Calculated properties

We ran PBEsol on HSE06 geometries on the Au-N pair (Au_Si–N_Si) in silicon (charge -1, spin 1/2, about Cs symmetry, nucleus: Si with 3 Si at 2.31 to 2.35 Å and 1 Au at 2.38 Å, 2.38 Å from the atom with the most spin, mean of 2 alike) (remark: the isotropic part lacks core polarization) and found that its A_iso(²⁹Si) is -75.2 MHz and its ²⁹Si anisotropic hyperfine parameter b (with A∥ = a + 2b) is -16.7 MHz.
We ran PBEsol ΔSCF on r2SCAN+rVV10 geometries on a C atom (bonded to 2 H and O, and to 2 Ru of the surface) of intact adsorbed HCHO on bare RuAl(110) (coverage 1.00 per nm²) (remark: its lab check passed, but had no case like this) and found that its C 1s binding energy (referenced to the Fermi level, calibrated to one measured line) is 285.68 eV.
When the reaction Hf(MeCp)2Me(OMe) → C14H19HfO* + H* (by C-H scission; Hf(MeCp)2Me(OMe) = methoxo(methyl)bis(methylcyclopentadienyl)hafnium) at a full inhibitor layer of acetylacetone (enol) (bound by Hacac → C5H7O2* + ½ H2; 2.5 per nm²) on bare ruthenium(0001) (1.57 nm² periodic slab model) is calculated with rev-vdW-DF2//r2SCAN+rVV10 (remark: not checked against measurements), the apparent barrier (transition state vs. separated reactants) is 0.98 eV, the activation barrier from the adsorbed state is 1.84 eV, the inhibitor-induced shift in transition-state energy (inhibited minus uninhibited surface, each at its best site) is 2.70 eV and the E(adsorbed products) − E(separated reactants) is 0.71 eV.
We ran r2SCAN on an O atom (bonded to 2 In and 2 Zn; 3.10 Å from the defect) at interstitial H (charge -1; as H on metal; nearest metals Zn at 1.6 Å, Zn at 1.7 Å, Zn at 3.0 Å, Ga at 3.1 Å and Zn at 3.2 Å) in amorphous InGaZnO4 (remark: not checked against measurements; a learned potential made the glass; usually not the lowest form at this charge; without the cell's charged background, about 0.2 eV higher per unit of positive charge; with the core hole its sign may differ) and found that its O 1s XPS binding energy shift (initial-state approximation) referenced to the mean of all O sites in the defect-free film is -0.38 eV and its initial-state O 1s core-level binding energy shift relative to the same atom in the defect-free structure is 0.00 eV.
We ran r2SCAN+rVV10 on adsorbed atomic Cl on GaN(10-10) with all top Ga sites NH2-terminated and all top N sites H-terminated (one per site) (areal density of adsorbates: 1.01 nm⁻²) and found that its surface deformation energy is 1.64 eV, its interaction energy between the distorted adsorbate and distorted surface is -3.28 eV, its Ec^nl contribution to E_ads is -0.15 eV, its ΔE_ZPE on adsorption is 0.02 eV and its highest harmonic ν̃ of the adsorbate is 160 cm⁻¹.
When a Li interstitial (Li_i) in zinc-blende GeSi (ordered host, defect in charge state +1) is calculated with PBEsol, the on-site IFC of Li (isotropic) is 3.3 eV/Å².
We ran B3LYP-D4/C-PCM with no outer waters on the aqueous [Ni(C2H3N3)(H2O)5]²⁺ ion (octahedral, triplet, ligand bound by 1 ring N, protonated at ring N; ligand, in any protonation state: 1,2,4-triazole) and found that its bond length d(Ni–N) to the ligand's ring donor atom is 2.047 angstrom, its min. Ni–water bond length is 2.099 angstrom and its longest Ni–water bond distance is 2.104 angstrom.
When the O-O pair (O_N–O_i) in beta-silicon nitride (-3 charge state, on the nitrogen site with 3 silicon neighbors between 1.73 and 1.74 Å) is calculated with r2SCAN (remark: such values missed their lab check), the defect-induced change in the 1s binding energy of one nitrogen atom 3.1 Å from the center of the defect (initial-state model, relative to the perfect crystal) is -1.26 eV, the initial-state N 1s ΔBE referenced to the defect-free host (1 atom, distance to defect center 3.4 Å, algebraic minimum over 2 nonequivalent sites at that distance) is -1.90 eV and the initial-state N 1s core-level binding energy shift relative to the pristine crystal for an atom 3.4 Å from the defect center (higher value of 2 inequivalent site types at that distance) is -1.52 eV.